Simulation summary

crystal, space group, case, method, volume [Å³ per atom]
Au1 La2 Rh1, #160, -, PET-MAD-S 1.6 (machine-learned potential), 27.5
MgZnSn2As4, I-4, -1% biaxial strain in the (100) plane, r2SCAN meta-GGA, 26.2